Q: What does PBEsol give for ScInGaN3 in P3m1?
A: The directionally averaged hole effective mass (harmonic mean) is 0.650 m_0, the G_VRH is 105.0 GPa, the E_VRH is 268.6 GPa, the second-order elastic constant C11 is 374.4 GPa and the second-order elastic constant C12 is 140.1 GPa.

Task: estimate the SOGGA result for VRuCu2 in P4/mmm, No. 123.
Answer: compression modulus 227 GPa

Task: estimate the LDA result for Pt5SnSi in P4/mmm.
Answer: volume 15.5 Å3/atom

Task: estimate the PET-OMat-S (machine-learned potential) result for Cs2SrCl4 in I4/mmm, No. 139.
Answer: volume 40.8 Å3/atom

Q: What does rVV10 give for PtInF6 in C2/m, No. 12 (remark: doubtful: the average over energy may be far from the value at the Fermi level itself, and can even change the other way)?
A: The density of states within about 0.2 eV of the Fermi energy is 0.592 states/eV per atom.

Q: What does rVV10 give for Y2H2SeS3 in Pm, No. 6 (uniaxially strained by +0.75% along [010])?
A: The min. optical phonon freq. at Γ (imag. as negative) is 60.49 cm^-1.

Task: estimate the TASK result for NiC2N2SeS in Cm, No. 8 (+3% uniaxial deformation along [010], cell otherwise fixed).
Answer: largest local magnetic moment (spin contribution) 1.480 Bohr magnetons

Q: What does PBEsol give for sodium indate in I-42d, No. 122 (remark: doubtful: it relaxed to a cell whose proportions differ from the given one's by over 8%; without LO-TO splitting)?
A: The ω_max(Γ) is 604 cm^-1.

Q: What does r²SCAN give for Rb2HOBr in P21/m (+1% uniaxial strain along [001])?
A: The volume is 26.5 Å3/atom.

Task: estimate the PET-OMat-S (machine-learned potential) result for In2Al2P3Sb in Amm2, No. 38 (remark: without LO-TO splitting).
Answer: ω_max(Γ) 400 cm^-1

Task: estimate the TM result for MnPd2Pb in Fm-3m, No. 225 (+1.2% (001) biaxial strain).
Answer: density of states within about 0.2 eV of the Fermi energy 0.461 states/eV per atom, average Fermi velocity 6.652 10⁵ m/s, spin polarization P close to the Fermi level -8.68 %, largest local magnetic moment (spin contribution) 3.998 Bohr magnetons, total energy per atom referenced to zero strain 0.541 meV atom⁻¹ and ⟨σ_∥⟩ (tension positive) 0.420 GPa

Task: estimate the r²SCAN result for LuRuSn in P4/nmm, No. 129.
Answer: density of states within about 0.2 eV of the Fermi energy 0.585 states/eV per atom, direction-averaged Drude plasma frequency 3.516 eV, ħω_p,ab 3.804 eV, c-axis Drude plasma frequency 2.854 eV, direction-averaged resistivity scaling figure of merit (ρ_0λ) 17.55 10⁻¹⁶ Ω m² and basal-plane resistivity scaling figure of merit (ρ_0λ) 15.11 10⁻¹⁶ Ω m²